Simulation summary

## SrGa4O7 in C2/c, No. 15, Ca_{Ga} (site 2 of 2), 1 of 8 replaced
PBEsol results
substitutional energy: 0.97 eV

## CuAu-I-type PtMn, Mg_{Mn}, 1 of 16 replaced
PBEsol results
substitutional energy: -0.54 eV

## Cd3PI3 in Pm, No. 6, As_{P}, 1 of 4 replaced
r2SCAN results
substitutional energy: -0.04 eV

## Ti5Si in Cmmm, Mn substituting for Ti (site 1 of 3), 1 in 30
MACE-MPA-0 (machine-learned potential) results
remark: doubtful: it relaxed to a cell whose proportions differ from the given one's by over 8%
substitutional energy: 0.25 eV

## Ta2V2C3 in P-1, No. 2, Zr_{Ta}, 1 of 10 replaced
r2SCAN+SOC results
remark: doubtful: it includes the strain energy of another functional's geometry
substitutional energy: -0.43 eV

## AcFBrI, O_{F} in a sheet, 1 of 9 replaced
PBEsol results
substitutional energy: 2.84 eV

## Heusler Co2MnGa in Fm-3m, No. 225, Cr_{Mn}, 1 of 8 replaced
PBEsol results
substitutional energy: 0.48 eV

## Ga2Al3N2P3 in P1, Si substituting for Al (site 2 of 3), 1 in 9
SCAN+rVV10 results
remark: doubtful: it includes the strain energy of another functional's geometry
substitutional energy: 1.47 eV

## H2Cd2SO6 in C2/c, No. 15, Zn_{Cd}, 1 of 8 replaced
r2SCAN results
substitutional energy: -0.28 eV

## Mg3Y3AgCuZn in P3, No. 143, Al_{Zn}, 1 of 6 replaced
r2SCAN+SOC results
remark: doubtful: it includes the strain energy of another functional's geometry
substitutional energy: -0.15 eV

## ordered Mg0.5Cd0.5S0.5Se0.5 in Pm, No. 6, As_{S} (next to 3 Cd and 1 Mg), 1 of 8 replaced
PBEsol results
substitutional energy: 2.68 eV

## Pd8SnAs2 in P-1, No. 2, Cd_{Pd} (13-fold site), 1 of 24 replaced
HSE06 results
remark: doubtful: it includes the strain energy of another functional's geometry
substitutional energy: 0.10 eV

## CuGaSn2O6 in R3, Hg substituting for Ga, 1 in 4
r2SCAN results
substitutional energy: 3.68 eV

## Zr5Al2Sn in Fmmm, No. 69, Hf_{Zr} (14-fold site), 1 of 20 replaced
PBEsol results
substitutional energy: 0.13 eV

## alpha-CuI2O6, S_{O} (site 3 of 6), 1 of 24 replaced
r2SCAN results
substitutional energy: 2.07 eV

## AgNi2VS4 in P-42m, No. 111, Sn_{V}, 1 of 4 replaced
PBEsol results
substitutional energy: 4.52 eV

## GeSb3Se6 in P1, No. 1, Bi_{Sb} (site 2 of 3), 1 of 9 replaced
LDA results
remark: doubtful: it includes the strain energy of another functional's geometry
substitutional energy: -0.53 eV

## Sr5Pb3F in Fmmm, No. 69, Sb_{Pb} (9-fold site), 1 of 12 replaced
r2SCAN+SOC results
remark: doubtful: it includes the strain energy of another functional's geometry
substitutional energy: -1.19 eV

## Ta2Si in I4/mcm, Cu substituting for Si, 1 in 8
PET-MAD-S 1.6 (machine-learned potential) results
substitutional energy: 1.66 eV

## Y2CoNiO6 in R-3, No. 148, Mg_{Ni}, 1 of 4 replaced
HSE06 results
substitutional energy: -2.51 eV

## NaGaGeS4 in I-4, Si substituting for Ge, 1 in 4
rSCAN results
remark: doubtful: it includes the strain energy of another functional's geometry
substitutional energy: -1.10 eV

## Pt7Pd in Fm-3m, No. 225, Ag_{Pt} (next to 12 Pt), 1 of 28 replaced
HSE06 results
substitutional energy: 0.28 eV

## Ti6ZnBi in Pm-3, No. 200, Sb_{Bi}, 1 of 4 replaced
HSE06 results
substitutional energy: -1.18 eV

## Sr3Au2In7 in C2/m, Ga substituting for In (7-fold site), 1 in 21
r2SCAN+SOC results
remark: doubtful: it includes the strain energy of another functional's geometry
substitutional energy: 0.11 eV